First-principles data

We ran r²SCAN on OsRuRh8 (P2/m) (-3% (100) biaxial strain) and found that its volume is 13 Å^3/atom.
When FeIr8 (I4/mmm) is calculated with r2SCAN+rVV10, the spin polarisation near the Fermi level is 13.37 % and the max. atomic spin moment ms is 3.086 μ_B.